We ran PET-OMat-S+D3(BJ) (machine-learned potential) on In₂Al₃As₅ in I4̄m2, #119 (shear strain of +0.75% between the [100] and [001] directions) and found that its E(ε) − E(0) is 0.197 meV atom⁻¹ and its σ_shear is 0.329 GPa.